Calculated properties

[r2SCAN meta-GGA] complex of one oxygen vacancy and 2 fluorine atoms near the a-HfO₂/a-In₃GaZn₂O₈ interface, 0.1 angstroms inside the HfO₂ (amorphous) from interface 1 (remark: one site in one model; shallow levels aren't counted): stable charge across the gap of amorphous In3GaZn2O8 = 0.00 e
[TASK] interstitial H near the a-Al₂O₃/a-In₃GaZn₂O₈ interface, 2.1 Å from interface 1 in a-In₃GaZn₂O₈, bonded to 1 O for q = +1 and to 1 In + 1 Zn for q = -1 (remark: one site in one model; shallow levels aren't counted; includes a wider rearrangement of the stack): stable charge across the gap of amorphous In3GaZn2O8 = 1 e